{"compound": "InSbO3", "space_group": "R3m", "method": "GGA-PBEsol", "atomic volume [A^3/atom]": 16}
{"compound": "Sc6As2PSb3", "space_group": "C2/m", "method": "HSE06", "mean density of states in a window of roughly ±0.4 eV centred on EF [states/eV per atom]": 0.135}
{"compound": "PbZn3Se2Te2", "space_group": "R3m", "system": "on the lattice of HgZn3Se2Te2", "method": "HSEsol", "computed energy band gap [eV]": 1.2}
{"compound": "Ti2VMo9", "space_group": "Immm", "method": "r²SCAN", "mean density of states in a window of roughly ±0.4 eV centred on EF [states/eV per atom]": 0.673, "largest normal-mode wavenumber at the simulation cell's Brillouin-zone center [cm⁻¹]": 301.6, "formation energy referenced to the Fm-3m phases of VMo3 and TiMo3 [meV/atom]": -3.892}
{"compound": "PbAgBi", "space_group": "P63mc", "method": "HISS", "remark": "without LO-TO splitting", "highest optical phonon frequency at Γ [cm⁻¹]": 108}
{"compound": "BaGa3Al", "space_group": "I4mm", "method": "HSE06", "mean density of states in a window of roughly ±0.2 eV centred on EF [states/eV per atom]": 0.228}
{"compound": "B2PAs", "space_group": "I-42d", "method": "HSE06", "computed energy band gap [eV]": 1.9}
{"compound": "SnZnSe2", "space_group": "R3m", "system": "pressure: 2 GPa", "method": "rVV10", "remark": "without LO-TO splitting", "highest optical phonon frequency at Γ [cm⁻¹]": 232}
{"compound": "VRu5", "space_group": "Cmmm", "system": "on the lattice of VNi5", "method": "GGA-PBEsol", "lowest Γ-point phonon frequency excluding acoustic modes (imaginary reported as negative) [cm⁻¹]": 226.2}
{"compound": "magnesium pyrovanadate (Mg2V2O7)", "space_group": "C2/m", "system": "under biaxial strain of -0.5% in the (100) plane", "method": "r²SCAN", "computed energy band gap [eV]": 2.9}
{"compound": "Ir3ZnGa2", "space_group": "P4/mmm", "method": "N12", "computed energy band gap [eV]": 0.0}
{"compound": "3R-silver gallate", "system": "uniaxially strained by -2% along [0001]", "method": "GGA-PBEsol", "lowest Γ-point phonon frequency excluding acoustic modes (imaginary reported as negative) [cm⁻¹]": 83.34, "isotropic average of the lattice thermal conductivity tensor at room temperature [W/mK]": 25.01, "κL (⊥ c, 300 K) [W/mK]": 21.00, "lattice thermal conductivity κL along c at room temperature [W/mK]": 33.03, "average κL at room temperature (isotopically pure) [W/mK]": 25.38}